Simulation summary

(100) SnRh2V surface [No. 139], 6.0 Å film / r2SCAN meta-GGA (remark: doubtful: it includes the strain energy of another functional's geometry) / surface energy σ: 1.88 J m-2
TiCo4Al [F-43m] / r2SCAN meta-GGA / a-axis length: 6.529 Å
(110) NbTaHfC3 surface [No. 107], 6.7 Å film / DFT (PBEsol) / electronic density of states near the Fermi level (within about 0.2 eV): 0.225 states/eV per atom
CuAgS2 [No. 14] / DFT (PBE) / a-axis length: 5.601 Å / b-axis lattice constant: 4.730 Å / lattice parameter c: 6.089 Å / theoretical density: 4.960 g/cm^3 / average distance from each atom to its closest neighbor: 2.319 Å / conventional unit cell angle β: 102.1 °
MoSeTe [No. 160] / PBE+rVV10L / calculated bandgap: 0.54 eV
(010) orthorhombic PtSi surface [No. 62], 3.6 Å film / CHGNet 0.3.0 (machine-learned potential) / surface energy σ: 0.93 J m-2
W2AlN [P63/mmc], (10-10) surface, 9.8 Å film / DFT (PBE) / surface energy σ: 2.07 J m-2
RuHfSr2O6 [No. 87], Pb dopant on a Sr site (Pb_{Sr}), 1 in 6 / SevenNet-0 (machine-learned potential) / substitution energy E_sub: 4.13 eV
Y2Si2O7, (110)-oriented film, about 11 Å thick, with S for the outermost O / DFT (PBE) / average distance from each atom to its closest neighbor: 1.775 Å / z_max − z_min of the atomic positions: 10.86 Å / nearest-neighbor distance between a substituted site and the rest of the film: 2.142 Å
(100) Ge2Si surface [No. 12], 5.9 Å film, hydrogen-capped / DFT (PBEsol) / γ (relative to bulk and molecular H2): 0.275 J m-2
Co3Ta3Ge2Si [No. 189] / DFT (PBEsol) (remark: doubtful: the average over energy may be far from the value at the Fermi level itself, and can even change the other way) / electronic density of states near the Fermi level (within about 0.4 eV): 0.769 states/eV per atom
B1 MgO, neutral Mg vacancy (V_{Mg}), 32-atom cell, Mg-rich / DFT (PBEsol) / defect formation energy: 8.80 eV